Calculated properties

We ran scalar-relativistic r2SCAN on an isolated neutral Y–Nb atom pair (lowest electronic state found, interaction energy divided by the bare nuclear Coulomb repulsion) (remark: not checked against measurements; the basis may hold a barely bound electron too tightly) and found that its screening function at r = 0.35 Å is 0.100.

We ran r2SCAN+rVV10 on tetragonal (P42/nmc) ZrO2 with Nd on 12.5% of the cation sites and compensating vacancies on 3.12% of the O sites (stress-free, one quasi-random Zr28Nd4O62 cell) and found that its density is 6.223 g/cm³ and its effective polar optical phonon frequency is 243 cm⁻¹.

We ran LAK on r2SCAN geometries on an O atom (bonded to 2 In and 1 Ga; 3.05 Å from the defect) at interstitial H (charge +1; as a hydroxyl; nearest metals Ga at 2.4 Å, Ga at 2.5 Å, In at 2.5 Å, In at 2.6 Å and Ga at 3.1 Å) in indium gallium oxide (amorphous, 1 In per 1 Ga) (remark: such values missed their lab check; a learned potential made the glass) and found that its C_Q (e²qQ/h) of ¹⁷O is 5.28 MHz.

When the gas-phase dissociative ionization e⁻ + Sn(OEt) → Sn + OEt⁺ (rearranged) + 2 e⁻ is calculated with CCSD(T)//ωB97X-D3(BJ) (remark: not checked against measurements; an atom's spin-orbit lowering may be too small), the thermodynamic threshold energy at 0 K is 9.50 eV.